- Ga₂AgNaS₄ (I4̄): r²SCAN volume 22.2 Å³/atom
- In₂CaGe (P4/mmm): r²SCAN volume 23.8 Å³/atom